First-principles data

Lu2Ni2In [P4/mbm] by optPBE-vdW (remark: doubtful) => average DOS within approximately ±0.2 eV of the Fermi level 0.628 states/eV per atom
monoclinic MgCoGa₂ [No. 14], (010)-oriented surface, t_film = 3.6 Å by LDA (remark: doubtful: the average over energy may be far from the value at the Fermi level itself, and can even change the other way) => average DOS within approximately ±0.2 eV of the Fermi level 0.538 states/eV per atom
tetragonal AuSn₅P₄ [No. 139], (100)-oriented surface, t_film = 5.9 Å by LDA (remark: doubtful) => average DOS within approximately ±0.2 eV of the Fermi level 0.419 states/eV per atom
TiAlN [I-4m2], (100) surface, 4.2 Å film by PBEsol => average DOS within approximately ±0.2 eV of the Fermi level 0.822 states/eV per atom
tetragonal Ba₃Sr₄ [No. 139] by PBEsol => average DOS within approximately ±0.2 eV of the Fermi level 1.260 states/eV per atom, isotropic shear modulus μ (Hill approximation) 6.02 GPa, E_Hill 15.25 GPa, C11 13.19 GPa, C12 9.48 GPa, C13 9.83 GPa
tetragonal MgAgSn [No. 139] by N12 (remark: doubtful) => average DOS within approximately ±0.2 eV of the Fermi level 0.362 states/eV per atom
hexagonal Hf₆GaBi₂ [No. 189], (10-10)-oriented surface, t_film = 6.6 Å by TASK => average DOS within approximately ±0.2 eV of the Fermi level 0.666 states/eV per atom
InSn₂, (001) film, about 7 Å thick, with antimony in place of the outermost tin by vdW-DF3-opt1 (remark: doubtful) => average DOS within approximately ±0.2 eV of the Fermi level 0.798 states/eV per atom
Hf5C4N [C2/m], (100) surface, 18.7 Å film by r2SCAN => average DOS within approximately ±0.2 eV of the Fermi level 0.263 states/eV per atom
rhombohedral Ti₂Au₂C [No. 166], (11-20)-oriented surface, t_film = 10.6 Å by HSE06 => average DOS within approximately ±0.2 eV of the Fermi level 0.484 states/eV per atom
orthorhombic PtAl₃ [No. 62], (110)-oriented surface, t_film = 7.6 Å by LDA => average DOS within approximately ±0.2 eV of the Fermi level 0.395 states/eV per atom
rhombohedral MgLaPdAg [No. 160], (11-20)-oriented surface, t_film = 7.0 Å by r2SCAN => average DOS within approximately ±0.2 eV of the Fermi level 0.463 states/eV per atom